DFT results

When CF$_3$C(O)$_2$CHC(CF$_3$)O* dissociation into CHC(CF$_3$)O* and CF$_3$C(O)O* on Ir(211) is calculated with rev-vdW-DF2 (remark: this method missed its lab check), the E$_a$ from the adsorbed reactant is 0.42 eV.

When CH$_2$N* dissociation to HCN* + H* on the Al$_3$Sc(111) surface exposing both Al and Sc is calculated with r2SCAN+rVV10//rev-vdW-DF2 (remark: the same calculation in rev-vdW-DF2 missed its lab check), the E$_a$ from the adsorbed reactant is 1.00 eV.

When the reaction Mo((CH3)3CN)2* → Mo(CH3C(CH2)(CH3)N)((CH3)3CN)* + H* on Mo(321) is calculated with r2SCAN+rVV10//rev-vdW-DF2 (remark: the same calculation in rev-vdW-DF2 missed its lab check), the E$_a$ from the adsorbed reactant is 0.53 eV.

We ran optB88-vdW//rev-vdW-DF2 on the surface reaction SiHOC(CH$_3$)(CHC(CH$_3$)(O))(ads) → acac(ads) + SiH(ads) on IrSi(011) with Si termination (lattice parameters b < a < c) (acac: acetylacetonate) (remark: the same calculation in rev-vdW-DF2 missed its lab check; a much lower path may exist) and found that its E$_a$ from the adsorbed reactant is 1.27 eV.

We ran r2SCAN+rVV10//rev-vdW-DF2 on the reaction Nb(N(CH3)2)5* → Nb(CH3NCH2)(N(CH3)2)4* + H* on Si-terminated NbSi2(10-12) (remark: the same calculation in rev-vdW-DF2 missed its lab check) and found that its E$_a$ from the adsorbed reactant is 0.23 eV and its transition-state energy relative to the gas-phase reactant is -0.77 eV.

We ran RPBE//rev-vdW-DF2 on the reaction SiH2N(C(CH3)(NCH(CH3)2))(CH(CH3)2)* → iPr-amd* + SiH2* on Ni/Si-terminated NiSi(010) (axes b < a < c) (iPr-amd: N,N'-diisopropylacetamidinate) and found that its E$_a$ from the adsorbed reactant is 1.03 eV.

We ran optB88-vdW//rev-vdW-DF2 on the reaction Ir(acac)(CO)* → Ir(CO)* + acac* on Al/Ir-terminated IrAl(110) (acac: acetylacetonate) (remark: the same calculation in rev-vdW-DF2 missed its lab check; the barrier may be far too high, as the path may not begin at the reactant's lowest pose) and found that its E$_a$ from the adsorbed reactant is 0.71 eV.

We ran r2SCAN+rVV10//rev-vdW-DF2 on *CH$_3$NH$_2$ → *CH$_2$NH$_2$ + *H over Ru(10$\bar{1}$1) (remark: the same calculation in rev-vdW-DF2 missed its lab check) and found that its E$_a$ from the adsorbed reactant is 0.58 eV and its transition-state energy relative to the gas-phase reactant is -0.98 eV.

We ran optB88-vdW//rev-vdW-DF2 on the reaction Ti(NH3)Cl2* → Ti(NH3)Cl* + Cl* on N/Ti-terminated TiN(100) (remark: the same calculation in rev-vdW-DF2 missed its lab check; the top lies below the separated reactants or products) and found that its E$_a$ from the adsorbed reactant is 1.08 eV.

When the surface reaction AlH(CH$_3$)Cl* → AlH(CH$_3$)* + Cl* on the Al-terminated γ-TiAl(110) surface is calculated with rev-vdW-DF2 (remark: this method missed its lab check), the E$_a$ from the adsorbed reactant is 0.22 eV and the transition-state energy relative to the gas-phase reactant is -1.56 eV.

When CCCCC* dissociation to CCC* + C2* on Al$_3$Ta(110)-Al is calculated with rev-vdW-DF2 (remark: this method missed its lab check), the E$_a$ from the adsorbed reactant is 0.94 eV.

When the reaction cyclo[CH(SiCl3)CHCHCHCH]* → cyclo[CH(SiCl2)CHCHCHCH]* + Cl* on Si-terminated hexagonal MoSi2(10-11) is calculated with RPBE//rev-vdW-DF2 (remark: the barrier may be too low, as DFT didn't follow the whole path), the E$_a$ from the adsorbed reactant is 1.52 eV and the transition-state energy relative to the gas-phase reactant is 1.30 eV.

We ran r2SCAN+rVV10//rev-vdW-DF2 on loss of a C atom from CCCC* to the Si-terminated CoSi$_2$(111) surface, leaving CCC* + C* (remark: the same calculation in rev-vdW-DF2 missed its lab check; the surface itself rearranges; the saddle has no imaginary mode on a rigid slab) and found that its E$_a$ from the adsorbed reactant is 1.90 eV.

When formation of cyclo[C(O)CH$_2$CHCHCHCHCH$_2$CH]* and H* from cyclo[CH(O)CH$_2$CHCHCHCHCH$_2$CH]* on the Cu(111) facet is calculated with r2SCAN+rVV10//rev-vdW-DF2 (remark: the same calculation in rev-vdW-DF2 missed its lab check), the E$_a$ from the adsorbed reactant is 0.84 eV.

We ran r2SCAN+rVV10//rev-vdW-DF2 on the reaction Ni(CH3NC(CH3)NCH2)* → Ni* + CH3NC(CH3)NCH2* on Al/Ni-terminated NiAl(110) (remark: the same calculation in rev-vdW-DF2 missed its lab check) and found that its E$_a$ from the adsorbed reactant is 0.58 eV.

When Ta(HCl)(NH$_2$)(ads) → Ta(NH$_2$)(ads) + HCl(ads) on ε-TaN(10$\bar{1}$1) (N termination) is calculated with RPBE//rev-vdW-DF2 (remark: freeing the products takes more than this barrier; the barrier may be far too high, as the path may not begin at the reactant's lowest pose; a reactant or product has no intact minimum; further bonds break past the saddle), the E$_a$ from the adsorbed reactant is 0.35 eV.